DFT results

[HSE06] Si3≡C• dangling bond near the Al2O3/4H-SiC(0001) interface, d = 1.0 Å into 4H-SiC, interface 2: Al2O3/C-face 4H-SiC(000-1) (remark: one site in one model; one charge is only metastable; this method failed its lab check): +1/0 CTL referenced to the 4H-SiC VBM = -0.20 eV
[HISS] interstitial H near the interface of SiO2 on the polar faces of 4H-SiC, 1.5 Å into the amorphous SiO2 from interface 2, the C face, (000-1), of 4H-SiC against SiO2, bonded to 2 O at charge +1, bonded to 1 O at charge -1 (remark: one site in one model; includes a wider rearrangement of the stack; the H stays a proton, with its electrons on the stack's own atoms; not converged with the cell's size; its depth differs with its charge; the same calculation in HSE06 missed its lab check): +1/-1 CTL referenced to the 4H-SiC VBM = 2.12 eV